Task: estimate the r²SCAN+rVV10//rev-vdW-DF2 result for SiH3(ads) on Si-terminated t-MoSi2(112) with preadsorbed Si (16.9 nm⁻²) (1.24 nm² cell) (remark: the same calculation in rev-vdW-DF2 missed its lab check on clean surfaces; the surface itself rearranges; the layer rearranges into a lower form than its reference; the layer has a lower arrangement that the search missed).
Answer: formation energy referenced to gas-phase SiH4 and H2 -1.00 eV and ΔE_ads relative to the clean surface (positive = weaker adsorption) -0.15 eV

Q: What does rev-vdW-DF2 give for Co(CH3CH(CH3)NCHCNCH(CH3)CH3) adsorbed on Co/Si-terminated CoSi(100) precovered with 12.8 Si per nm² (1.56 nm² cell) (remark: this method missed its lab check on clean surfaces)?
A: The formation energy ΔE_f with respect to solid cobalt and gaseous CH4, NH3 and H2 is 5.80 eV and the ΔE_ads relative to the clean surface (positive = weaker adsorption) is -0.22 eV.

Task: estimate the HSE06 result for the C interstitial near the SiO2/4H-SiC(1-100) interface (0.9 Å into the 4H-SiC from interface 1, bonded to 3 C at charge +2, bonded to 3 C + 1 Si at charge -4, Fermi level at the VBM of 4H-SiC, against graphite) (remark: one site in one model; includes a wider rearrangement of the stack; the defect moves or rebonds away from this site; not converged with the cell's size; an unsure charge correction; not checked against measurements).
Answer: ΔH_f (q = -2) 7.82 eV, ΔH_f (q = -3) 10.54 eV and ΔH_f (q = -4) 13.69 eV

Q: What does HSE06 (relaxed in HSE06) give for F_i in amorphous Ga2O3 (at a site where it rests at charge -1 as a fluoride ion, with F bonded to Ga at 1.92 Å, Ga at 2.12 Å, Fermi level at the conduction band minimum, against ½F2) (remark: a learned potential made the glass; not checked against measurements; one site in one model)?
A: The charged-state formation energy (q = -1) is -3.73 eV.

Task: estimate the optB88-vdW//rev-vdW-DF2 result for the cyclo[CH2CH2CH2CHCHCH] ring on Si-terminated WSi2(112) (tetragonal phase) (remark: the same calculation in rev-vdW-DF2 missed its lab check).
Answer: formation energy referenced to gas-phase CH4 and H2 4.23 eV

Task: estimate the RPBE//rev-vdW-DF2 result for Co(0001) with adsorbed SiCl (remark: the same calculation in rev-vdW-DF2 missed its lab check; some starts fell apart, so it may be short-lived).
Answer: ΔE_f (vs. SiH4(g), HCl(g), H2(g)) -1.40 eV

Task: estimate the RPBE//rev-vdW-DF2 result for atomic H adsorbed on Mo(110) precovered with 2.3 PhEt per nm² (1.75 nm² cell, PhEt: ethylbenzene) (remark: the same calculation in rev-vdW-DF2 missed its lab check on clean surfaces).
Answer: reaction energy of formation from gaseous H2 -0.50 eV

Q: What does r2SCAN give for O_i in a-In-Zn-O (In:Zn = 5:1) (at a site where it rests at charge 0 as a peroxide ion, with O bonded to In at 2.12 Å, In at 2.19 Å, and O bonded to In at 2.18 Å, In at 2.42 Å, Fermi level at the conduction band minimum, against ½O2) (remark: a learned potential made the glass; not checked against measurements, and a related check on crystals missed; one site in one model)?
A: The charged-state formation energy (q = 0) is 0.61 eV and the charged-state formation energy (q = -2) is 0.21 eV.

Q: What does RPBE//rev-vdW-DF2 give for Rh(111) with adsorbed SiH2Cl (remark: the same calculation in rev-vdW-DF2 missed its lab check; some starts fell apart, so it may be short-lived)?
A: The ΔE_f (vs. SiH4(g), HCl(g), H2(g)) is -1.39 eV.

Task: estimate the RPBE//rev-vdW-DF2 result for SiSiSi adsorbed on Ru(10-15) (remark: the same calculation in rev-vdW-DF2 missed its lab check; an adsorbate's atoms are at most weakly bonded to each other; some starts fell apart, so it may be short-lived).
Answer: formation energy referenced to gas-phase SiH4 and H2 -5.44 eV

Q: What does RPBE give for an Cu vacancy in the (110) surface of fcc Cu (ideal cut) (remark: not checked against measurements)?
A: The energy of formation relative to the bulk is 0.27 eV.

Task: estimate the r²SCAN+rVV10//rev-vdW-DF2 result for Al(CH3)2Cl2 adsorbed on Al-terminated Al3Ti(110) (remark: the same calculation in rev-vdW-DF2 missed its lab check).
Answer: formation energy ΔE_f with respect to solid aluminum and gaseous CH4, HCl and H2 -2.46 eV

Task: estimate the HSE06 (relaxed in HSE06) result for Cl_i in amorphous InGaZnO4 with a low mass density of 4.75 g/cm³ (mean over sites, Fermi level at the conduction band minimum, against ½Cl2) (remark: a learned potential made the glass; not checked against measurements).
Answer: charged-state formation energy (q = -1) -1.90 eV

Task: estimate the RPBE//rev-vdW-DF2 result for cyclo[CCHCHCHCHCH] on Ru/Si-terminated CsCl-type RuSi(110) (remark: the same calculation in rev-vdW-DF2 missed its lab check).
Answer: formation energy referenced to gas-phase CH4 and H2 8.15 eV

Task: estimate the r²SCAN+rVV10//rev-vdW-DF2 result for atomic H adsorbed on Ni-terminated δ-Ni2Si(100) (axes b < a < c) precovered with 1.9 (EtCp) per nm² (1.57 nm² cell) (remark: the same calculation in rev-vdW-DF2 missed its lab check on clean surfaces).
Answer: reaction energy of formation from gaseous H2 -0.19 eV

Task: estimate the HISS result for O_i in a-In-Ga-Zn-O (In:Ga:Zn = 10:1:1) (at a site where it rests at charge 0 as a peroxide ion, with O bonded to In at 2.23 Å, In at 2.25 Å, and O bonded to Zn at 1.97 Å, In at 2.26 Å, In at 2.41 Å, Fermi level at the conduction band minimum, against ½O2) (remark: a learned potential made the glass; not checked against measurements, and a related check on crystals missed; a single hole may be bound too weakly; one site in one model).
Answer: charged-state formation energy (q = -1) 0.34 eV